PBE0@PBE predicts that HfSSe (P3̄m1, no. 164) has a calculated band gap of 2.05 eV. GFN1-xTB (tight binding) gives silicon-XII a bulk modulus of 72 GPa. Measurements on it find a bulk modulus of 108 GPa (Si-XII (r8), pressure derivative fixed at 5, compression). PBEsol gives Sn₇Cu₃Ni₄ (P3m1, no. 156) a formation energy of 0.20 eV/atom. HSE06@PBE gives Ta₃SbO₁₀ (Pm, no. 6) (+1.6% strain along [100], no Poisson relaxation) a calculated smallest direct gap of 3.931 eV. LAK predicts that In₃NPSb (P3m1, no. 156) has a formation energy of -0.04 eV/atom. PET-OMAD-S (machine-learned potential) gives NbMoN2 (P-3m1) a volume of 10.2 Å³/atom. MACE-MPA-0 (machine-learned potential) predicts that Mn₃Li₃SbO₈ (C2/m, no. 12) (remark: without LO-TO splitting) has a highest zone-center phonon frequency of 607 cm-1. PBEsol predicts that AlAgPtRu₂ (I4mm, no. 107) (at the lattice parameters of Ru₂PtCuAl) has a mean distance to the nearest neighbour of 2.541 Å and a mean distance from the Ag site to its 8 nearest neighbours of 2.671 Å. r²SCAN gives Ni₃Mn₅O₁₂ (Im3̄, no. 204) a largest spin moment on one atom of 4.600 μB. MACE-MPA-0 (machine-learned potential) predicts that Al₂GaInSe₆ (Cm, no. 8) has a formation energy of -0.65 eV/atom. CHGNet 0.3.0 (machine-learned potential) gives Ag₇CuO₄ (R3̄m, no. 166) a volume of 17.9 Å³/atom. r²SCAN predicts that CoCsP₃O₉ (P1, no. 1) has a calculated gap between filled and empty bands at the mesh's k-points, which can be wider than the band gap (0 if under 0.1 eV) of 1.80 eV. vdW-DF-cx gives In2O (Pn-3m) a density of states within about 0.2 eV of the Fermi level of 0.564 states/eV per atom. HSE06 predicts that an isolated sheet of Zr₂S₂SeTe (remark: doubtful) has an ionization energy of 5.98 eV. PBEsol gives Ni₂FeMo (Pmmm, no. 47) a density of states within about 0.4 eV of the Fermi level of 0.977 states/eV per atom and a largest spin moment on one atom of 2.255 μB. revPBE gives CuPdCoFe (Pmmm, no. 47) a calculated band gap of 0.00 eV.